DFT results

DD-RSH-CAM run on bixbyite In₂O₃, As_{O} center finished: d_min(As–O), q = +7 = 1.70 Å, arsenic displacement from the lattice site in the +7 charge state = 1.75 Å